Crystal  Space group  Case  Theory  Remark  Result
MgO  -  H<sub>i</sub> migration, rock-salt, q = -1  HSE  this method missed its lab check  E<sub>mig</sub> for diffusion in three dimensions 0.87 eV
HfO<sub>2</sub>  Pca2<sub>1</sub>  V<sub>Hf</sub>-mediated Sn<sub>Hf</sub> diffusion, polar orthorhombic, q = -4  r²SCAN  The r2SCAN search in the smaller supercell gave a path whose top lies 0.5 eV above this path's highest saddle in that same cell; The r2SCAN search in 96 sites also met a path whose top is at only about 2.2 eV  barrier to migration in the [0 0 1] direction 2.45 eV; highest saddle-point energy for solute jumps 2.45 eV; upper-bound estimate of the (0 1 0) in-plane migration energy barrier 2.65 eV; migration barrier ΔE<sub>m</sub> in all three dimensions (upper limit) 4.01 eV
ordered Si<sub>0.5</sub>Ge<sub>0.5</sub>  -  Zr<sub>i</sub> migration, ordered zinc-blende, q = +1, unpaired electrons: 3  RPA+ on r2SCAN's orbitals  If the spin changes on the way, to 1 unpaired electrons, the barrier in r2SCAN could be as low as 1.99 eV; If the spin changes on the way, to 1 unpaired electrons, the barrier in HSE06 could be as low as 2.05 eV  E<sub>mig</sub> for diffusion in three dimensions 2.42 eV
GaAs  -  Pt<sub>i</sub> migration, zinc-blende, q = 0  HSE  -  E<sub>mig</sub> for diffusion in three dimensions 0.53 eV